Simulation summary

CuLaC2 [Cmcm] by r²SCAN => cell volume per atom 14.1 Å^3/atom
PbMg2S3 [P-3m1] by r²SCAN => cell volume per atom 20.5 Å^3/atom
CoFeTiSi [F-43m], (001) plane strained biaxially by +0.75% by MACE-MPA-0 (machine-learned potential) => cell volume per atom 11.5 Å^3/atom
Ba2SSe [R-3m], -1.6% uniaxial strain along [0001] by PET-OMAD-S+D3(BJ) (machine-learned potential) => cell volume per atom 32.1 Å^3/atom
Al2NP [Pmc2_1], -3% [010] uniaxial strain by SevenNet-l3i5+D3(BJ) (machine-learned potential) => cell volume per atom 14.0 Å^3/atom
KTlF2 [R-3m] by PBEsol+D3(BJ) => cell volume per atom 19.1 Å^3/atom
GaIn2AsPSb [P1] by HSE => cell volume per atom 27.5 Å^3/atom
Au2CsPSe4 [I222], at p = 1.5 GPa by SOGGA => cell volume per atom 26.8 Å^3/atom